Calculated properties

1. tetragonal Sr2MgMoO6: r2SCAN shifted to the HSE06 gap direct optical absorption onset E_onset at 1 μm⁻¹ 3.80 eV, calculated absorption threshold measured from the band-gap energy 0.25 eV, direct optical absorption onset E_onset at 10 μm⁻¹ 4.16 eV, direct optical absorption coefficient α at λ = 589 nm 0.00 per μm, ideal solar cell efficiency for a 0.5 μm thick absorber with direct absorption only 0.4 %
2. PtAs (space group P-3m1): DFT (r2SCAN) Im ε_inter at ħω = 3 eV 10, Im ε_inter at ħω = 5 eV 7.9
3. ZnSeO4 (space group Pmn21): DFT (r2SCAN) effective hole mass parallel to a 2.3 mₑ, mh* along c 4.9 mₑ, hole eff. mass (b direction) 5.2 mₑ
4. Lu5In3O (space group I4/mcm): DFT (r2SCAN) Im ε_inter at ħω = 3 eV 7.6, Im ε_inter at ħω = 5 eV 7.0
5. MnPt2Al8 (space group Immm): DFT (r2SCAN) ωp 3.24 eV, root-mean-square Fermi velocity 4.68 ×10⁵ m/s, bulk resistivity × electron mean free path 23.7 ×10⁻¹⁶ Ω m², min. plasma freq. 2.93 eV, max. plasma freq. 3.57 eV, product of bulk resistivity and mean free path (ρ0λ) along the optimal axis 19.2 ×10⁻¹⁶ Ω m²
6. C12H9BrN2O2S (space group P-1): r2SCAN+rVV10 formation energy -0.11 eV per atom
7. Nd4FeOS6 (space group P63mc): DFT (r2SCAN) average Bader volume of Nd 18.2 Å³, average Bader volume of Fe 11.6 Å³, average Bader volume of O 13.2 Å³, average Bader volume of S 26.1 Å³
8. SrYCuTe2S (space group Cmcm): r2SCAN+rVV10 Te 5p-band center vs. VBM (occupied states) -2.43 eV, S 3p electron count per atom (filled states) 5.0, S 3p-band center vs. VBM (occupied states) -3.69 eV
9. RaTeSe2 (space group Pm): r2SCAN+rVV10 reflectivity at 450 nm 26 %, reflectivity at 550 nm 29 %, reflectivity at 633 nm 32 %, reflectivity at 650 nm 33 %
10. La6Zn5Si (space group Cmmm): DFT (r2SCAN) (remark: metallic, and in good metals electrons carry most of the heat) B/G ratio 1.94, longitudinal sound velocity 3.74 km/s, shear sound velocity 2.07 km/s, mean sound speed 2.30 km/s, Debye temperature (ΘD) 230 K, κ_min 0.49 W/mK
11. orthorhombic CuGeO3 (space group Pmma): r2SCAN+rVV10 B/G ratio 1.89, longitudinal sound velocity 4.55 km/s, shear sound velocity 2.54 km/s, mean sound speed 2.82 km/s, Debye temperature (ΘD) 370 K, κ_min 1.0 W/mK
12. Ba2Pt3CuSb4 (space group P-4m2): DFT (r2SCAN) shortest Pt–Sb bond length 2.70 Å, shortest Cu–Sb bond length 2.73 Å, shortest Ba–Pt bond length 3.52 Å